Calculated properties

Within TASK, an ultrathin sheet of Th₂S₂SeH₂ [No. 166] (1 layer) is found to have a hole mass (harmonic mean over directions) of 1.043 m_e.
Within HSEsol+SOC, InAl₄P₄As [No. 44] (remark: doubtful) is found to have a hole mass (harmonic mean over directions) of 0.344 m_e.
An ultrathin sheet of CaTlI₃ [No. 11] (1 layer) was studied in r2SCAN+rVV10, where its hole mass (harmonic mean over directions) equals 0.819 m_e.
Within r2SCAN+rVV10, In₃GaTeSe₃ [No. 6] is found to have a hole mass (harmonic mean over directions) of 0.227 m_e.
TeP₂O₆Cl₂ [No. 147] was studied in r2SCAN+D3(BJ) (remark: doubtful: two programs disagree under rev-vdW-DF2), where its hole mass (harmonic mean over directions) equals 3.555 m_e.
Within r2SCAN, YScN₂ [No. 141] is found to have a hole mass (harmonic mean over directions) of 0.377 m_e.
Ag2PdCoF6 [P-1] was studied in EV93 (remark: doubtful: the gap is so narrow that the bands may be inverted), where its hole mass (harmonic mean over directions) equals 7.990 m_e.
Within MS-PBEl, WMoS₄ [No. 7] is found to have a hole mass (harmonic mean over directions) of 0.767 m_e.